rev-vdW-DF2 gives Mg substituting for one Ti atom at a depth of 4.2 Å in Al-terminated γ-TiAl(110) (reference cell for Miller indices: 4 atoms) (remark: this method missed its lab check on pure metals) a Mg_Ti defect formation energy with chemical potentials from solid Mg and solid Ti of 0.83 eV.